DFT results

Formula; Symmetry; Method; Permittivity at 633 nm (ε1); Permittivity at 633 nm (ε2)
La2NiCu3; Pmm2; DFT-r2SCAN; -6.3; 15
ScAgGaSn; Pmmm; DFT-r2SCAN; -5.8; 25
Sr2Ni2Ag; Immm; DFT-r2SCAN; -1.4; 16
Ca3Y2ScSe6; C2/m; DFT-r2SCAN; 0.24; 1.8